Computed values

crystal	space group	case	theory	hole eff. mass (directional harmonic avg.) [mₑ]
ordered W$_{0.5}$Mo$_{0.5}$S$_{1.5}$Se$_{0.5}$	Cm, monoclinic	+1.5% (100) biaxial strain	r2SCAN+rVV10	0.691